Task: estimate the PBEsol+DMFT result for YPt<sub>2</sub>NiB (#123).
Answer: maximum PM-phase persistent d-shell moment 0.096 μ_B, largest equal-time local magnetic moment of any d shell 0.997 μ_B and quasiparticle mass enhancement 1.143

Q: What does PBEsol+DMFT give for Ir<sub>2</sub>MnGa (#123)?
A: The maximum PM-phase persistent d-shell moment is 3.770 μ_B and the largest equal-time local magnetic moment of any d shell is 3.904 μ_B.

Task: estimate the PBEsol+DMFT result for L12 Fe<sub>3</sub>Ge.
Answer: maximum PM-phase persistent d-shell moment 1.760 μ_B, largest equal-time local magnetic moment of any d shell 2.313 μ_B and quasiparticle mass enhancement 4.707

Q: What does PBEsol+DMFT give for Zr<sub>3</sub>FeRh<sub>2</sub> (#123)?
A: The maximum PM-phase persistent d-shell moment is 0.644 μ_B, the largest equal-time local magnetic moment of any d shell is 1.804 μ_B and the quasiparticle mass enhancement is 1.419.